First-principles data

vdW-DF2 predicts that CF₄ (perfluoromethane) (space group C2/c) has a computed VBM–CBM gap of 8.9 eV.
HSEsol gives C₄H₆N₄O₃S₂ (space group P-1) a computed VBM–CBM gap of 4.4 eV.
TPSSh gives Ba₅Sb₂OSe (space group P4/mmm) a computed VBM–CBM gap of 1.1 eV.
mBJ gives In₂ZnAg₂S₅ (space group Cm) a computed VBM–CBM gap of 1.2 eV.
AM05 predicts that CdZrF₆ (cadmium hexafluorozirconate) (space group P-31c) has a computed VBM–CBM gap of 6.0 eV.
GGA-PBEsol gives Ga₈RuU₂ (space group P4/mmm) (remark: not the ground state) a computed VBM–CBM gap of 0.0 eV.
RS-DDH predicts that RhPbRbF₆ (space group F-43m) (using the RbBaRhF₆ cell parameters) has a computed VBM–CBM gap of 5.2 eV.
HSEsol gives RbKOsO2F4 (space group Cm) (at 16 GPa) a computed VBM–CBM gap of 3.1 eV.
HSE gives ordered BaTe₀.₅Se₀.₅ (space group P4/mmm) a computed VBM–CBM gap of 1.7 eV.
r2SCAN+SOC gives Rb2CuNiCl6 (space group P-3m1) a computed VBM–CBM gap of 0.0 eV.
DFT-LDA predicts that ordered NbMoS₃.₅Se₀.₅ (space group P3m1) has a computed VBM–CBM gap of 0.0 eV.
LDA (VWN) predicts that Ac₂SiCl₂ (space group P-3m1) has a computed VBM–CBM gap of 0.4 eV.
HSE gives Al₆Cu₃Ag (space group P3m1) a computed VBM–CBM gap of 0.0 eV.
MS-B86bl gives InB4P5 (space group R3m) a computed VBM–CBM gap of 0.0 eV.
HSE06+D3 gives HfS₂Br₂ (space group C2/m) a computed VBM–CBM gap of 2.6 eV.
GGA-PBEsol gives NiAs-type baria (-1.6% isotropic strain within the (11-20) plane) a computed VBM–CBM gap of 2.4 eV. In experiments on unstrained BaO (rocksalt, Fm-3m), the band gap is 4.0 eV.
MS1 gives tetragonal tungsten monoboride a computed VBM–CBM gap of 0.0 eV. Experiment gives it a band gap of 0 eV (a metal, no gap).
M06-HF predicts that AgC₂N₃ (silver(I) dicyanamide) (space group Pnma) (at 4 GPa) has a computed VBM–CBM gap of 10.3 eV.
r2SCAN+D3(BJ) predicts that C₁₈H₈N₄Te₂ (space group C2/m) (-1% isotropic strain within the (001) plane) has a computed VBM–CBM gap of 0.0 eV.
HSE predicts that Nb4W2AgCu (space group R-3m) has a computed VBM–CBM gap of 0.0 eV.
GGA-PBEsol predicts that ordered Mg₀.₂Zn₀.₈S₀.₂Se₀.₈ (space group R3m) (-1.5% isotropic strain within the (10-10) plane) has a computed VBM–CBM gap of 1.4 eV.
HSE gives ordered GeS₀.₂₅Se₀.₅Te₀.₂₅ (space group Pm) (sheared by +3% between the [010] and [100] axes) a computed VBM–CBM gap of 1.0 eV.
DFT-LDA gives Sn2TeS6 (space group P-31m) a computed VBM–CBM gap of 0.7 eV.
MS1 gives In2PbCl2Br2 (space group C2/m) (-2.4% biaxial strain in the (001) plane) a computed VBM–CBM gap of 2.0 eV.